Simulation summary

We ran DD-PBE0 on HSE06 geometries on the hydrogen–zinc complex (H_i–Zn_Al) in 2H-aluminum nitride (charge +1, spin 1/2, about Cs symmetry, nucleus: Al with 4 N at 1.87 to 1.90 Å, 1.9 Å from the atom with the most spin, mean of 2 alike) and found that its e²qQ/h of ²⁷Al is 3.41 MHz and its Voronoi atomic spin population ρ is -0.002 electrons.
We ran DD-PBE0 on HSE06 geometries on Ga on Al's site next to Ga on Al's site in alpha-Al2O3 [R-3c] (charge +1, spin 1/2, about C1 symmetry, nucleus: Al with 6 O at 1.82 to 1.99 Å, 1.86 Å from the atom with the most spin) and found that its e²qQ/h of ²⁷Al is -2.82 MHz and its Voronoi atomic spin population ρ is -0.010 electrons.